MgO [Fm-3m], B on Mg's site next to Ti on Mg's site, charge -1, spin 1, about Cs symmetry, nucleus: O with 4 Mg at 1.89 to 2.09 Å and 1 Ti at 2.08 Å, 2.08 Å from the atom with the most spin
functional: DD-PBE0 on HSE06 geometries
a_iso(¹⁷O): 13.2 MHz
anisotropic ¹⁷O hyperfine coupling constant b (A∥ = a + 2b): 1.59 MHz
quadrupolar coupling constant χ of oxygen-17: 3.75 MHz
spin-up minus spin-down electron count in the atom's Voronoi cell: -0.007 electrons

cubic Y2O3 [Ia-3], F on O's site next to a vacancy of O, charge 0, spin 1/2, about C1 symmetry, nucleus: O with 4 Y at 2.22 to 2.32 Å, 4.41 Å from the atom with the most spin
functional: PBEsol on HSE06 geometries
a_iso(¹⁷O): -7.19 MHz
anisotropic ¹⁷O hyperfine coupling constant b (A∥ = a + 2b): -1.49 MHz
quadrupolar coupling constant χ of oxygen-17: -0.71 MHz
spin-up minus spin-down electron count in the atom's Voronoi cell: 0.028 electrons

corundum (Al₂O₃), fluorine–gallium complex (F_O–Ga_Al), charge 0, spin 1/2, about C1 symmetry, nucleus: O with 3 Al at 1.81 to 1.93 Å and 1 Ga at 2.25 Å, 2.25 Å from the atom with the most spin
functional: PBEsol on HSE06 geometries
remark: this charge is never the stable one
a_iso(¹⁷O): -73.9 MHz
anisotropic ¹⁷O hyperfine coupling constant b (A∥ = a + 2b): -9.26 MHz
quadrupolar coupling constant χ of oxygen-17: 2.22 MHz
spin-up minus spin-down electron count in the atom's Voronoi cell: 0.067 electrons

monoclinic HfO2 [P21/c], N on O's site next to interstitial Cu, charge +1, spin 1/2, on the O site with 3 Hf at a mean 2.08 Å, about C1 symmetry, nucleus: O with 1 Cu at 1.94 Å and 3 Hf at 2.13 to 2.19 Å, 1.94 Å from the atom with the most spin
functional: PBEsol on HSE06 geometries
a_iso(¹⁷O): -19.5 MHz
anisotropic ¹⁷O hyperfine coupling constant b (A∥ = a + 2b): -11.8 MHz
quadrupolar coupling constant χ of oxygen-17: -3.04 MHz
spin-up minus spin-down electron count in the atom's Voronoi cell: 0.069 electrons

rutile TiO₂ [P4₂/mnm, no. 136], titanium-site palladium (Pd_Ti), charge -1, spin 1/2, about D2h symmetry, nucleus: O with 3 Ti at 1.94 to 1.96 Å, 4.56 Å from the atom with the most spin, mean of 2 alike
functional: DFT-HSE06
a_iso(¹⁷O): -2.33 MHz
anisotropic ¹⁷O hyperfine coupling constant b (A∥ = a + 2b): -0.90 MHz
quadrupolar coupling constant χ of oxygen-17: 1.50 MHz
quadrupole asymmetry parameter: 0.49
spin-up minus spin-down electron count in the atom's Voronoi cell: 0.005 electrons
PAW-sphere p spin population of the atom: 0.001 electrons

tetragonal GeO₂, germanium-site ruthenium (Ru_Ge), charge +1, spin 3/2, about D2h symmetry, nucleus: O with 3 Ge at 1.88 to 1.91 Å, 3.92 Å from the atom with the most spin, mean of 8 alike
functional: DD-PBE0 on HSE06 geometries
a_iso(¹⁷O): -0.47 MHz
anisotropic ¹⁷O hyperfine coupling constant b (A∥ = a + 2b): -0.38 MHz
quadrupolar coupling constant χ of oxygen-17: 7.99 MHz
spin-up minus spin-down electron count in the atom's Voronoi cell: 0.004 electrons

quartz (SiO₂) [P3₂21, no. 154], carbon–lithium complex (C_O–Liᵢ), charge 0, spin 1/2, about C1 symmetry, nucleus: O with 2 Si at 1.61 to 1.62 Å, 2.81 Å from the atom with the most spin
functional: r²SCAN on HSE06 geometries
remark: in a test radical the isotropic part was over 25% off the all-electron value
a_iso(¹⁷O): -11.3 MHz
anisotropic ¹⁷O hyperfine coupling constant b (A∥ = a + 2b): -4.48 MHz

rutile SnO₂ [P4₂/mnm, no. 136], niobium–vacancy complex (Nb_Sn–V_Sn), charge -2, spin 1/2, about C1 symmetry, nucleus: O with 3 Sn at 2.07 to 2.08 Å, 2.62 Å from the atom with the most spin
functional: DFT-HSE06
a_iso(¹⁷O): -13.1 MHz
anisotropic ¹⁷O hyperfine coupling constant b (A∥ = a + 2b): -12.0 MHz
quadrupolar coupling constant χ of oxygen-17: 5.81 MHz
quadrupole asymmetry parameter: 0.09
spin-up minus spin-down electron count in the atom's Voronoi cell: 0.064 electrons
s-orbital spin population in the atom's PAW sphere: 0.002 electrons

monoclinic ZrO2 [P21/c], Hf on Zr's site next to Nb on Zr's site, charge -1, spin 1, about C1 symmetry, nucleus: O with 3 Zr at 2.14 to 2.22 Å and 1 Nb at 2.27 Å, 2.27 Å from the atom with the most spin
functional: r²SCAN on HSE06 geometries
remark: in a test radical the isotropic part was over 25% off the all-electron value
a_iso(¹⁷O): -0.86 MHz
anisotropic ¹⁷O hyperfine coupling constant b (A∥ = a + 2b): 0.86 MHz

beta-Ga2O3 [C2/m], Ag on Ga's site, charge +1, spin 1/2, on the Ga site with 6 O at a mean 2.00 Å, about C1 symmetry, nucleus: O with 3 Ga at 1.92 to 2.13 Å and 1 Ag at 2.04 Å, 2.7 Å from the atom with the most spin
functional: r²SCAN on HSE06 geometries
remark: in a test radical the isotropic part was over 25% off the all-electron value
a_iso(¹⁷O): -16.9 MHz
anisotropic ¹⁷O hyperfine coupling constant b (A∥ = a + 2b): -7.34 MHz

ordered Hf₀.₅Zr₀.₅O₂ [Pc, no. 7], aluminum–silicon complex (Al_Hf–Si_Hf), polar orthorhombic phase, Hf and Zr in alternate (001) planes, charge 0, spin 1/2, about C1 symmetry, nucleus: O with 1 Hf at 2.05 Å, 1 Al at 2.08 Å, 1 Zr at 2.17 Å and 1 O at 2.19 Å, 2.19 Å from the atom with the most spin
functional: DD-PBE0 on HSE06 geometries
remark: a lower, rearranged state exists
a_iso(¹⁷O): -73.3 MHz
anisotropic ¹⁷O hyperfine coupling constant b (A∥ = a + 2b): -46.6 MHz
quadrupolar coupling constant χ of oxygen-17: -3.43 MHz
spin-up minus spin-down electron count in the atom's Voronoi cell: 0.283 electrons

HfSiO4 [I41/amd], Ni on Hf's site, charge -1, spin 3/2, about Cs symmetry, nucleus: O with 1 Si at 1.62 Å, 1 Ni at 2.13 Å and 1 Hf at 2.21 Å, 2.13 Å from the atom with the most spin
functional: r²SCAN on HSE06 geometries
remark: in a test radical the isotropic part was over 25% off the all-electron value
a_iso(¹⁷O): -18.8 MHz
anisotropic ¹⁷O hyperfine coupling constant b (A∥ = a + 2b): -3.75 MHz